Calculations on an O atom (neighbours Zn at 1.96 Å (which has 4 O), Zn at 1.98 Å (4 O), Zn at 2.13 Å (4 O), In at 2.17 Å (5 O); 2.84 Å from the defect) at an O vacancy (charge 0; the missing O was bonded to 4 Zn; nearest metals Zn at 1.7 Å, Zn at 1.9 Å, Zn at 2.1 Å, Zn at 2.8 Å and Zn at 2.9 Å) in a-In-Zn-O (cation ratio In:Zn = 1:5) (1 eV broadening, energy scale calibrated to ZnO's measured peak) with r²SCAN with half a core hole (remark: such values missed their lab check; a learned potential made the glass; it may ionize in a larger cell) yield an energy position of peak 5 of 5 in the O K-edge X-ray absorption near-edge structure of 546.8 eV.